Relaxed structures from a DFT study of these cases:
- an O vacancy with added S near the interface of amorphous HfO2 on amorphous SiO2
- an O vacancy near the interface of amorphous HfO2 on amorphous SiO2

They can include metastable forms and reference structures, such as a clean host or a free molecule. Learned potentials proposed many of the starting structures, and made any amorphous part.

A periodic cell (Hf40O149SSi35, charge +5, net moment 1 μB), relaxed in r2SCAN:
225
Lattice="11 0 0 0 11 0 0 0 24.3671" pbc="T T T"
Hf 3.243 10.805 0.043
Si 7.988 2.262 0.118
O 7.082 3.679 0.249
O 0.53 8.599 0.256
O 1.241 3.186 0.576
O 6.993 1.152 0.864
O 9.356 2.67 0.928
Hf 10.64 4.622 0.906
Hf 4.249 7.509 0.928
O 8.83 5.731 0.999
O 1.595 0.133 1.239
O 6.163 8.019 1.232
Hf 10.774 10.194 1.172
O 8.972 8.56 1.344
Hf 7.254 9.93 1.432
O 3.876 0.708 1.841
O 9.067 0.072 1.906
Hf 2.174 1.992 2.097
O 3.152 8.888 2.145
O 0.61 5.792 2.271
Hf 5.684 1.768 2.487
O 4.16 3.142 2.504
Hf 7.755 4.792 2.453
O 3.42 6.42 2.557
O 5.742 10.568 2.804
O 7.405 2.837 2.865
O 9.688 4.132 2.903
O 0.244 8.924 2.867
O 0.335 1.469 2.975
Hf 9.361 1.827 2.981
Hf 1.749 7.524 3.313
O 7.691 9.177 3.348
O 5.92 5.209 3.395
Hf 9.394 8.112 3.353
Hf 3.675 10.289 3.46
O 1.72 3.478 3.625
Hf 3.898 4.8 3.702
O 8.217 6.399 3.735
O 2.762 1.005 4.088
Hf 0.202 4.862 4.125
O 8.425 0.567 4.355
O 10.924 6.997 4.447
O 5.732 1.38 4.476
O 2.783 8.582 4.725
Hf 6.657 10.173 4.721
O 2.109 5.715 4.762
O 10.325 2.787 4.931
Hf 1.261 1.982 5.121
Hf 6.703 6.133 5.167
O 6.135 8.161 5.286
O 4.626 10.183 5.26
O 9.39 8.849 5.358
O 3.766 3.528 5.463
O 4.569 6.099 5.526
O 0.337 0.225 5.646
O 7.415 4.329 5.617
O 10.23 5.194 5.909
Hf 4.492 1.665 5.954
Hf 9.338 10.889 6.003
Hf 4.312 8.196 6.123
Hf 9.03 3.56 6.327
Hf 10.118 7.208 6.38
O 7.401 10.43 6.606
O 2.542 1.096 6.733
Hf 2.821 5.114 6.655
O 1.369 3.383 6.777
O 8.11 6.675 6.792
O 8.661 1.656 6.895
O 0.64 8.38 7.1
O 5.959 2.587 7.234
Hf 1.117 10.416 7.359
O 5.033 0.384 7.468
O 3.394 6.916 7.654
O 1.143 5.849 7.765
O 10.104 10.418 7.864
Hf 7.038 0.889 7.985
O 5.086 8.72 8.007
O 3.569 3.974 8.21
O 9.332 4.113 8.248
O 5.794 5.673 8.193
O 2.709 9.501 8.227
Hf 2.195 2.379 8.427
Hf 7.812 6.057 8.718
Hf 5.528 3.711 8.81
Hf 1.699 7.631 8.755
O 0.996 0.761 8.9
O 9.764 6.755 8.909
Hf 4.379 10.423 9.024
Hf 10.971 4.856 9.13
Hf 4.901 7.189 9.316
O 8.537 1.034 9.413
O 3.806 1.548 9.439
O 6.349 10.604 9.546
O 6.958 7.595 9.638
O 7.301 4.314 9.703
O 0.507 9.046 9.827
Hf 10.256 10.978 9.827
O 1.219 3.419 9.856
O 0.789 6.342 10.335
O 3.058 7.339 10.317
Hf 8.519 2.804 10.438
O 9.113 9.434 10.65
Hf 10.218 7.698 10.73
O 4.896 3.474 10.848
O 9.965 4.225 10.878
O 5.001 8.736 10.91
Hf 7.122 9.35 10.935
O 10.329 1.605 11.044
O 5.278 5.839 10.998
O 3.647 10.718 11.175
Hf 3.997 1.688 11.503
O 3.102 4.844 11.466
O 8.673 6.77 11.625
S 4.606 4.757 11.79
Hf 0.395 3.124 11.878
O 7.667 2.46 12.117
Hf 2.113 6.582 12.06
Si 4.047 9.415 12.067
O 7.231 10.844 12.17
O 2.299 2.187 12.333
O 0.283 7.468 12.533
O 2.652 8.781 12.715
O 5.348 1.515 12.842
O 6.928 8.161 12.835
Si 6.961 1.247 12.932
Si 8.101 7.015 13.103
O 0.811 4.739 13.159
O 4.96 9.7 13.361
O 0.229 2.143 13.643
O 3.319 6.461 13.581
O 1.91 0.011 13.652
Si 1.708 1.591 13.828
O 7.517 5.772 13.915
O 9.195 7.829 13.996
Si 10.782 7.655 14.115
Si 6.078 8.802 14.146
Si 2.044 9.509 14.166
O 7.495 1.169 14.444
O 9.533 4.345 14.569
O 0.588 8.967 14.552
Si 0.101 4.791 14.68
O 5.416 7.513 14.81
O 2.698 2.149 14.925
O 4.908 4.838 14.88
Si 4.282 6.332 14.866
O 0.218 6.395 14.988
O 7.131 9.638 15.003
Si 8.161 4.958 15.196
O 3.031 9.307 15.392
Si 7.759 0.052 15.58
O 7.094 3.905 15.804
O 0.707 4.021 15.949
O 9.317 0.023 16.027
Si 5.498 3.959 16.132
O 4.896 2.458 16.22
O 3.482 6.495 16.25
Si 3.369 1.968 16.406
O 8.548 6.014 16.361
O 0.349 1.486 16.788
O 3.155 0.454 16.889
Si 3.458 9.877 16.868
O 6.992 0.374 16.952
O 5.041 9.741 17.001
Si 0.913 2.98 17.192
Si 10.027 0.695 17.34
O 2.515 2.903 17.405
O 4.997 4.706 17.494
Si 4.256 6.149 17.643
O 5.458 7.202 17.809
Si 8.874 5.886 17.946
Si 6.23 10.334 17.907
O 2.761 9.039 18.033
O 9.136 1.817 18.113
O 10.273 6.619 18.283
O 8.79 4.345 18.37
O 7.123 9.067 18.384
O 10.311 10.571 18.477
O 0.189 3.394 18.579
O 3.192 6.455 18.813
O 7.79 6.588 18.875
Si 6.59 7.615 18.865
Si 9.626 3.115 18.953
Si 2.66 7.95 19.229
O 5.811 0.118 19.255
O 1.13 7.896 19.617
Si 10.649 7.316 19.695
Si 9.77 10.209 19.971
O 9.732 8.597 20.106
O 8.293 10.795 20.283
O 5.992 7.542 20.362
Si 6.808 0.389 20.499
O 3.532 8.424 20.528
O 9.37 2.916 20.553
O 6.91 1.981 20.747
O 10.551 6.168 20.857
O 10.77 10.894 21.073
Si 4.682 7.568 21.288
Si 8.079 2.778 21.516
O 4.061 6.129 21.695
O 6.126 10.704 21.804
O 7.567 4.23 22.025
Si 10.766 6.521 22.417
O 1.133 7.459 22.415
Si 0.332 0.317 22.509
O 0.901 1.856 22.549
O 5.237 8.326 22.636
O 2.507 4.081 22.726
O 1.661 10.271 22.836
O 8.331 1.97 22.938
Si 3.8 5.072 22.898
O 9.465 7.33 22.927
O 5.079 4.068 22.968
Si 6.027 9.689 23.017
Si 6.581 4.551 23.261
Si 1.917 2.76 23.438
Si 1.534 8.653 23.393
O 10.937 5.284 23.471
O 6.661 6.086 23.672
O 7.463 9.351 23.729
O 10.379 0.028 23.762
O 3.078 1.741 23.961
O 3.06 8.671 23.978
Hf 8.076 7.361 24.233
O 3.729 5.922 24.274
O 5.212 10.329 24.289

A periodic cell (Hf40O149SSi35, charge +6), relaxed in r2SCAN:
225
Lattice="11 0 0 0 11 0 0 0 24.3671" pbc="T T T"
Si 7.99 2.209 0.113
Hf 3.178 10.615 0.143
O 7.065 3.613 0.272
O 0.604 8.489 0.276
O 1.183 3.152 0.586
Hf 4.292 7.434 0.833
O 6.993 1.092 0.855
O 9.348 2.622 0.938
Hf 10.605 4.588 0.886
O 8.802 5.703 1.006
Hf 10.732 10.066 1.138
O 6.2 7.981 1.215
O 8.977 8.512 1.333
O 1.522 0.052 1.356
Hf 7.261 9.891 1.423
O 9.08 0.032 1.904
O 3.838 0.678 1.888
O 3.263 8.963 1.913
Hf 2.14 1.958 2.056
O 0.591 5.733 2.274
Hf 5.667 1.727 2.443
Hf 7.723 4.739 2.441
O 4.143 3.109 2.484
O 3.421 6.425 2.514
O 5.723 10.509 2.773
O 7.39 2.786 2.867
O 9.663 4.091 2.9
O 0.219 8.816 2.864
Hf 9.335 1.779 2.984
O 0.326 1.452 3.077
Hf 1.671 7.39 3.248
O 5.904 5.175 3.395
Hf 9.361 8.024 3.355
O 7.699 9.143 3.353
Hf 3.652 10.218 3.393
O 1.7 3.434 3.639
Hf 3.888 4.771 3.662
O 8.194 6.33 3.75
O 2.787 0.966 4.179
Hf 0.14 4.779 4.159
O 8.418 0.501 4.351
O 5.743 1.338 4.437
O 10.909 6.899 4.462
O 2.825 8.527 4.55
O 2.091 5.681 4.715
Hf 6.638 10.172 4.685
O 10.257 2.79 4.977
Hf 1.141 1.931 5.097
Hf 6.687 6.096 5.182
O 6.095 8.139 5.236
O 4.574 10.197 5.255
O 3.82 3.466 5.439
O 9.403 8.747 5.353
O 4.531 6.062 5.498
O 0.325 0.14 5.674
Hf 4.25 1.488 5.705
O 7.343 4.298 5.675
O 10.183 5.121 5.978
Hf 4.273 8.184 6.022
Hf 9.352 10.751 5.961
Hf 8.937 3.51 6.444
Hf 10.15 7.143 6.416
Hf 2.804 5.124 6.602
O 7.384 10.357 6.566
O 1.4 3.401 6.716
O 2.447 1.04 6.801
O 8.755 1.548 6.826
O 8.13 6.682 6.805
O 0.654 8.413 7.106
O 5.081 0.73 7.405
Hf 1.052 10.44 7.475
O 3.37 6.993 7.593
O 1.133 5.888 7.74
Hf 7.149 0.833 7.933
O 6.641 2.765 7.87
O 5.015 8.89 7.893
O 10.008 10.446 7.914
O 3.596 4.016 8.143
O 5.823 5.876 8.093
Hf 2.17 2.432 8.408
O 9.361 4.009 8.382
O 2.677 9.6 8.38
Hf 5.53 4.007 8.789
Hf 7.818 6.236 8.777
Hf 1.695 7.677 8.775
O 0.901 0.874 8.937
O 9.782 6.819 8.887
Hf 4.346 10.648 8.963
Hf 10.99 4.916 9.149
Hf 4.869 7.405 9.201
O 8.477 1.203 9.459
O 3.76 1.653 9.457
O 6.302 10.697 9.507
O 6.884 7.738 9.63
O 7.272 4.567 9.814
O 0.479 9.124 9.793
Hf 10.174 0.108 9.857
O 1.248 3.502 9.858
O 0.789 6.433 10.323
O 3.099 7.307 10.298
Hf 8.578 3.023 10.436
Hf 10.228 7.796 10.745
O 9.078 9.523 10.66
O 5.012 3.581 10.813
O 10.018 4.365 10.941
O 4.952 8.832 10.869
Hf 7.082 9.464 10.973
O 10.289 1.748 11.052
S 4.603 5.133 11.084
O 3.704 10.881 11.176
Hf 3.995 1.872 11.537
O 3.163 4.875 11.516
O 8.63 6.867 11.551
Hf 0.415 3.195 11.929
Si 4.032 9.54 12.043
O 7.663 2.582 12.072
O 5.41 5.73 12.111
Hf 2.102 6.612 12.111
O 7.208 10.99 12.127
O 2.28 2.255 12.372
O 0.276 7.522 12.527
O 2.653 8.863 12.678
O 6.91 8.249 12.805
Si 6.966 1.386 12.924
O 5.352 1.656 12.852
Si 8.08 7.089 13.054
O 0.834 4.82 13.174
O 4.962 9.791 13.331
O 1.878 0.054 13.633
O 0.213 2.202 13.662
O 3.143 6.555 13.702
Si 1.686 1.626 13.86
O 7.552 5.848 13.89
O 9.182 7.926 13.921
Si 10.757 7.721 14.112
Si 6.046 8.862 14.132
Si 2.044 9.557 14.161
O 7.515 1.237 14.422
O 9.537 4.381 14.55
O 0.586 9.016 14.542
Si 0.093 4.856 14.699
O 5.369 7.561 14.749
O 4.849 4.873 14.844
Si 4.239 6.374 14.869
O 2.678 2.155 14.959
O 0.157 6.461 14.995
O 7.114 9.698 14.97
Si 8.155 5 15.162
O 3.019 9.37 15.398
Si 7.754 0.105 15.558
O 7.068 3.941 15.717
O 9.312 0.062 16.005
O 0.71 4.078 15.954
Si 5.479 3.991 16.079
O 4.886 2.487 16.197
O 3.499 6.545 16.284
Si 3.368 1.992 16.436
O 8.522 6.03 16.354
O 0.341 1.531 16.773
O 6.984 0.406 16.932
O 3.167 0.482 16.942
Si 3.462 9.902 16.891
O 5.048 9.756 16.987
Si 0.907 3.022 17.194
Si 10.026 0.723 17.325
O 2.507 2.94 17.418
O 5.022 4.724 17.463
Si 4.304 6.171 17.645
O 5.522 7.21 17.766
Si 8.866 5.891 17.933
Si 6.236 10.356 17.891
O 9.129 1.828 18.111
O 2.793 9.051 18.068
O 10.289 6.594 18.239
O 8.754 4.35 18.36
O 7.132 9.096 18.386
O 10.317 10.588 18.45
O 0.168 3.43 18.573
O 3.274 6.47 18.846
Si 9.607 3.133 18.945
O 7.829 6.627 18.892
Si 6.612 7.635 18.857
O 5.822 0.138 19.242
Si 2.68 7.943 19.251
O 1.144 7.834 19.599
Si 10.649 7.287 19.656
Si 9.779 10.195 19.938
O 9.745 8.583 20.054
O 5.965 7.527 20.334
O 8.312 10.797 20.278
Si 6.819 0.375 20.491
O 9.362 2.927 20.549
O 3.507 8.395 20.593
O 6.908 1.964 20.774
O 10.485 6.134 20.812
O 10.796 10.837 21.056
Si 4.68 7.518 21.294
Si 8.086 2.764 21.522
O 4.073 6.069 21.712
O 6.132 10.652 21.777
O 7.578 4.21 22.066
Si 10.69 6.463 22.375
O 1.057 7.398 22.363
Si 0.332 0.236 22.503
O 0.893 1.774 22.568
O 5.293 8.246 22.65
O 2.514 3.965 22.736
O 8.353 1.941 22.939
Si 3.793 4.981 22.887
O 9.398 7.272 22.913
O 1.656 10.194 22.867
O 5.076 3.979 22.957
Si 6.017 9.661 23.003
Si 6.56 4.488 23.283
Si 1.532 8.548 23.346
O 10.881 5.234 23.443
Si 1.894 2.672 23.47
O 6.593 6.013 23.748
O 7.454 9.343 23.738
O 10.367 10.917 23.744
O 3.078 8.53 23.858
O 2.969 1.639 24.138
Hf 8.017 7.319 24.232
O 3.708 5.809 24.275
O 5.157 10.29 24.252

A periodic cell (Hf40O149SSi35, charge +5, net moment 1 μB), relaxed in r2SCAN:
225
Lattice="11 0 0 0 11 0 0 0 24.3671" pbc="T T T"
Si 7.874 2.343 0.038
O 6.929 3.676 0.002
Hf 3.278 10.786 0.093
O 1.212 3.182 0.562
O 0.85 8.598 0.733
O 6.898 1.247 0.835
O 9.22 2.772 0.912
Hf 10.505 4.54 0.895
Hf 4.305 7.482 0.897
O 1.627 0.201 1.198
O 8.697 5.723 1.213
O 6.208 7.979 1.219
Hf 10.727 10.463 1.317
O 8.979 8.662 1.364
Hf 7.171 10.016 1.397
O 3.848 0.854 1.845
O 8.888 0.149 1.889
O 3.248 9.104 1.966
Hf 2.067 2.006 2.121
O 0.584 5.88 2.104
Hf 5.595 1.895 2.482
O 3.364 6.561 2.51
O 0.089 1.338 2.617
O 4.109 3.31 2.584
O 7.311 2.965 2.849
Hf 1.589 7.877 2.816
O 5.694 10.671 2.812
Hf 7.823 4.928 2.865
Hf 9.203 1.877 2.964
O 0.12 9.302 3.003
O 9.742 4.082 3.061
Hf 9.302 8.313 3.349
O 7.539 9.212 3.325
O 5.93 5.465 3.509
Hf 3.651 10.382 3.475
O 1.44 3.345 3.658
Hf 3.952 5.008 3.721
O 2.543 0.986 4.017
Hf 0.351 5.08 3.976
O 8.29 6.613 4
O 8.218 0.605 4.321
O 0.022 7.181 4.259
O 5.565 1.468 4.478
O 2.758 8.643 4.462
Hf 6.601 10.25 4.73
O 2.154 5.61 4.807
O 10.134 2.279 5.031
Hf 1.223 1.97 5.233
O 7.573 4.405 5.304
O 9.378 9.029 5.326
O 4.561 10.229 5.294
Hf 6.653 6.262 5.4
O 6.077 8.235 5.353
O 3.771 3.616 5.47
O 4.523 6.195 5.549
O 0.386 0.139 5.738
O 10.306 5.238 5.692
Hf 9.327 0.246 5.955
Hf 4.178 8.261 6.048
Hf 4.493 1.823 6.06
Hf 10.11 7.322 6.136
Hf 9.096 3.642 6.223
O 7.4 10.577 6.598
O 2.566 1.188 6.745
Hf 2.758 5.093 6.684
O 1.276 3.386 6.782
O 8.197 6.76 6.785
O 8.579 1.825 7.023
O 0.574 8.296 7.114
O 6.029 2.674 7.277
Hf 0.941 10.324 7.471
O 4.999 0.486 7.554
O 3.333 6.936 7.636
O 1.143 5.778 7.879
O 5.913 5.793 7.948
O 9.912 10.464 7.853
Hf 6.977 0.884 8.019
O 4.998 8.758 7.968
O 9.35 4.406 8.052
O 3.575 3.902 8.214
O 2.629 9.5 8.273
Hf 2.093 2.361 8.477
Hf 7.881 6.111 8.687
Hf 5.544 3.846 8.805
Hf 1.675 7.571 8.792
O 0.79 0.827 8.876
O 9.753 6.8 9.079
Hf 4.283 10.466 9.062
Hf 10.873 4.896 9.224
Hf 4.918 7.225 9.235
O 8.37 1.153 9.512
O 3.501 1.401 9.482
O 6.292 10.534 9.544
O 7.41 4.343 9.606
O 6.932 7.575 9.695
Hf 10.087 0.049 9.816
O 0.458 9.092 9.755
O 1.204 3.491 9.92
O 5.823 2.442 10.216
O 3.061 7.144 10.33
O 5.123 5.389 10.436
O 0.749 6.36 10.426
Hf 8.305 2.808 10.692
O 9.046 9.466 10.67
Hf 10.214 7.79 10.79
O 9.865 4.132 10.892
O 4.963 8.627 10.96
Hf 7.058 9.375 10.981
O 10.182 1.567 11.138
O 3.82 10.765 11.259
Hf 4.21 1.839 11.445
O 8.762 6.764 11.722
Hf 0.373 3.026 11.856
S 5.224 4.878 11.902
O 4.037 3.937 11.979
Hf 2.051 6.575 12.093
Si 4.098 9.425 12.113
O 2.278 2.056 12.172
O 7.241 10.9 12.185
O 7.703 2.517 12.482
O 0.351 7.582 12.583
O 2.718 8.732 12.75
O 6.997 8.156 12.886
O 5.346 1.505 12.961
O 0.887 4.76 13.032
Si 6.938 1.215 13.098
Si 8.186 7.041 13.185
O 5.042 9.677 13.392
O 3.339 6.268 13.493
Si 1.816 1.558 13.712
O 0.336 2.167 13.667
O 1.903 10.957 13.65
O 7.583 5.8 13.983
O 9.273 7.855 14.085
Si 10.856 7.666 14.188
Si 6.094 8.727 14.192
Si 2.109 9.486 14.197
O 9.606 4.328 14.464
O 7.434 1.006 14.604
Si 0.183 4.741 14.591
O 5.385 7.413 14.74
O 0.689 8.928 14.692
O 2.838 2.103 14.795
O 4.989 4.734 14.8
Si 4.298 6.201 14.794
O 0.323 6.339 14.929
O 7.121 9.481 15.147
Si 8.265 4.917 15.194
O 3.168 9.28 15.36
Si 7.762 10.896 15.718
O 7.181 3.877 15.796
O 0.768 3.962 15.859
Si 5.576 3.886 16.089
O 9.339 10.908 16.09
O 4.992 2.379 16.175
O 3.49 6.368 16.168
Si 3.446 1.921 16.302
O 8.734 5.929 16.362
O 0.393 1.426 16.741
O 3.178 0.424 16.814
Si 3.448 9.845 16.873
O 7.038 0.209 17.11
Si 0.976 2.921 17.109
O 4.994 9.676 17.193
Si 10.088 0.644 17.349
O 2.583 2.866 17.283
O 5.016 4.632 17.427
Si 4.268 6.075 17.575
O 5.495 7.104 17.735
O 2.594 8.988 17.921
Si 8.977 5.841 17.965
O 9.208 1.791 18.095
Si 6.196 10.252 18.083
O 10.357 6.589 18.349
O 8.877 4.309 18.406
O 0.281 3.357 18.504
O 10.393 10.564 18.522
O 7.02 8.975 18.626
O 3.184 6.429 18.715
O 7.842 6.544 18.819
Si 9.733 3.074 18.939
Si 6.556 7.453 18.895
Si 2.662 7.925 19.15
O 5.809 0.129 19.375
Si 10.693 7.303 19.764
O 1.202 7.826 19.754
Si 9.815 10.2 20.003
O 9.767 8.588 20.116
O 5.915 7.143 20.343
O 3.665 8.488 20.306
O 8.339 10.801 20.292
Si 6.879 0.454 20.542
O 9.525 2.879 20.546
O 7.032 2.05 20.668
O 10.525 6.194 20.949
O 10.821 10.836 21.124
Si 4.642 7.574 21.224
Si 8.199 2.817 21.476
O 3.775 6.317 21.76
O 7.682 4.289 21.905
O 6.237 10.888 21.92
O 5.283 8.447 22.449
Si 10.649 6.522 22.517
Si 0.332 0.251 22.577
O 0.883 1.794 22.608
O 5.091 4.215 22.594
O 1.001 7.445 22.696
O 2.486 4.082 22.757
Si 3.765 5.111 22.848
O 8.388 2 22.904
Si 6.071 9.737 22.995
O 1.624 10.188 22.996
Si 6.582 4.614 23.051
O 9.402 7.368 23.052
Si 1.93 2.726 23.442
O 10.736 5.203 23.481
O 6.684 6.142 23.509
Si 1.555 8.601 23.627
O 7.467 9.344 23.742
O 10.339 10.93 23.793
O 3.115 1.7 23.879
O 3.155 8.583 23.915
O 3.862 5.833 24.302
O 5.257 10.288 24.327
Hf 7.99 7.349 24.355

A periodic cell (Hf40O149SSi35, charge +6), relaxed in r2SCAN:
225
Lattice="11 0 0 0 11 0 0 0 24.3671" pbc="T T T"
Si 7.889 2.36 0.106
Hf 3.306 10.763 0.106
O 7.029 3.788 0.178
O 1.282 3.162 0.568
O 0.898 8.564 0.716
O 6.873 1.277 0.854
O 9.254 2.78 0.947
Hf 10.605 4.546 0.857
Hf 4.346 7.469 0.913
O 8.839 5.759 1.043
O 1.644 0.183 1.211
O 6.252 7.977 1.215
O 9.004 8.678 1.332
Hf 10.737 10.448 1.326
Hf 7.17 10.001 1.387
O 8.89 0.156 1.872
O 3.857 0.82 1.871
O 3.266 9.067 1.972
O 0.627 5.868 2.116
Hf 2.083 1.981 2.151
Hf 5.593 1.862 2.531
Hf 7.792 4.872 2.517
O 3.385 6.529 2.518
O 4.078 3.255 2.615
O 0.105 1.304 2.652
Hf 1.603 7.828 2.799
O 5.703 10.651 2.825
O 7.326 2.935 2.89
Hf 9.216 1.867 2.986
O 9.695 4.118 3.014
O 0.118 9.243 2.984
Hf 9.306 8.253 3.314
O 7.55 9.17 3.301
O 5.942 5.359 3.39
Hf 3.64 10.346 3.49
O 1.407 3.33 3.669
Hf 3.937 4.975 3.728
O 8.256 6.479 3.8
Hf 0.295 5.056 3.99
O 2.562 0.976 4.064
O 8.208 0.565 4.311
O 10.982 7.14 4.268
O 5.569 1.445 4.522
O 2.759 8.596 4.462
Hf 6.605 10.189 4.727
O 2.125 5.585 4.819
O 10.09 2.287 5.028
Hf 1.189 1.957 5.237
Hf 6.697 6.222 5.193
O 9.335 8.972 5.292
O 4.562 10.177 5.287
O 6.088 8.203 5.351
O 3.726 3.577 5.511
O 4.566 6.149 5.489
O 7.37 4.381 5.631
O 0.346 0.128 5.721
O 10.235 5.213 5.699
Hf 9.293 0.234 5.952
Hf 4.191 8.195 6.031
Hf 4.449 1.779 6.069
Hf 10.084 7.307 6.149
Hf 9.016 3.632 6.258
O 7.385 10.54 6.602
Hf 2.709 5.059 6.695
O 2.512 1.145 6.778
O 1.246 3.362 6.806
O 8.154 6.758 6.753
O 8.526 1.799 7.022
O 0.532 8.308 7.112
O 5.936 2.621 7.389
O 4.973 0.413 7.529
Hf 0.921 10.34 7.463
O 3.282 6.916 7.593
O 1.082 5.769 7.893
O 9.887 10.466 7.851
Hf 6.945 0.842 8.022
O 4.963 8.713 8.004
O 9.294 4.367 8.092
O 5.784 5.758 8.147
O 3.507 3.911 8.283
O 2.592 9.484 8.255
Hf 2.066 2.347 8.501
Hf 7.815 6.081 8.64
Hf 1.645 7.577 8.753
O 0.764 0.812 8.9
Hf 5.467 3.808 8.89
Hf 4.238 10.44 9.039
O 9.698 6.75 9.112
Hf 10.819 4.875 9.24
Hf 4.908 7.221 9.296
O 8.324 1.152 9.525
O 3.497 1.372 9.491
O 6.236 10.52 9.575
O 7.339 4.346 9.66
O 6.938 7.562 9.712
O 0.423 9.075 9.742
Hf 10.051 0.042 9.811
O 1.15 3.467 9.933
O 5.78 2.454 10.339
O 3 7.217 10.338
O 0.735 6.343 10.463
Hf 8.246 2.807 10.718
O 4.96 5.457 10.698
O 9.018 9.461 10.673
Hf 10.169 7.793 10.774
O 9.83 4.111 10.921
Hf 7.036 9.374 11.005
O 5.011 8.529 11.081
O 10.147 1.538 11.16
O 3.794 10.665 11.282
Hf 4.18 1.741 11.479
O 8.809 6.753 11.806
Hf 0.331 2.984 11.856
O 3.926 3.832 12.031
Hf 1.982 6.58 12.042
O 2.233 1.984 12.147
S 4.953 4.9 12.1
Si 4.125 9.36 12.177
O 7.232 10.908 12.206
O 7.662 2.532 12.52
O 0.36 7.671 12.561
O 7.072 8.193 12.945
O 2.787 8.61 12.887
O 5.314 1.468 13.009
O 1.039 4.786 12.976
O 3.92 6.094 13.003
Si 6.914 1.215 13.129
Si 8.232 7.051 13.256
O 5.071 9.687 13.442
Si 1.824 1.546 13.717
O 0.35 2.175 13.692
O 1.951 10.941 13.666
O 7.621 5.823 14.078
O 9.682 4.331 14.22
Si 10.898 7.704 14.186
O 9.315 7.853 14.173
Si 6.165 8.783 14.23
Si 2.148 9.488 14.266
Si 0.243 4.755 14.515
O 7.41 1.025 14.638
Si 4.5 6.162 14.645
O 5.115 4.681 14.708
O 5.47 7.432 14.747
O 0.721 8.943 14.746
O 2.85 2.152 14.772
O 0.454 6.353 14.817
Si 8.385 4.814 15.13
O 7.163 9.519 15.222
O 3.216 9.328 15.416
O 7.252 3.849 15.795
O 0.745 4.003 15.823
O 3.437 6.314 15.834
Si 7.796 10.954 15.771
O 9.377 0.026 16.106
Si 5.64 3.897 16.072
O 4.984 2.429 16.216
Si 3.417 2.004 16.303
O 9.117 5.601 16.319
O 3.08 0.523 16.817
O 0.397 1.521 16.815
Si 3.438 9.964 16.91
Si 0.957 3.029 17.126
O 7.128 0.267 17.189
O 4.992 9.912 17.192
O 2.572 2.994 17.262
O 5.019 4.795 17.287
Si 10.077 0.752 17.403
Si 4.096 6.147 17.362
O 5.148 7.332 17.654
Si 8.935 5.836 17.914
O 2.587 9.087 17.933
O 9.212 1.93 18.132
O 7.548 6.567 18.121
Si 6.198 10.362 18.133
O 2.913 6.418 18.421
O 10.184 6.732 18.375
O 0.241 3.535 18.489
O 10.342 10.649 18.561
O 8.801 4.451 18.71
Si 6.392 7.48 18.688
O 6.904 9.008 18.653
Si 9.731 3.185 19.026
Si 2.6 7.914 19.056
O 5.817 0.246 19.417
O 1.151 7.902 19.698
Si 10.645 7.379 19.775
Si 9.794 10.262 20.047
O 5.95 7.011 20.176
O 3.685 8.317 20.197
O 9.725 8.651 20.176
O 8.324 10.869 20.343
Si 6.878 0.552 20.594
O 9.585 2.891 20.632
O 7.061 2.147 20.717
O 10.564 6.217 20.917
Si 4.724 7.488 21.123
O 10.838 10.866 21.144
Si 8.244 2.863 21.544
O 3.912 6.234 21.742
O 7.773 4.336 22.031
O 6.224 10.983 21.965
O 5.367 8.469 22.27
Si 10.749 6.511 22.484
Si 0.376 0.246 22.595
O 0.937 1.784 22.625
O 5.183 4.16 22.718
O 1.102 7.429 22.655
O 2.571 4.046 22.759
Si 3.846 5.072 22.872
Si 6.084 9.743 22.945
O 8.363 2.026 22.968
O 9.51 7.376 23.014
O 1.664 10.174 23.003
Si 6.649 4.655 23.151
Si 2.003 2.698 23.447
O 10.86 5.191 23.44
O 6.692 6.198 23.545
Si 1.619 8.579 23.616
O 7.489 9.363 23.694
O 10.376 10.928 23.805
O 3.179 1.662 23.874
O 3.223 8.565 23.902
O 3.892 5.829 24.309
Hf 8.076 7.415 24.272
O 5.279 10.231 24.314
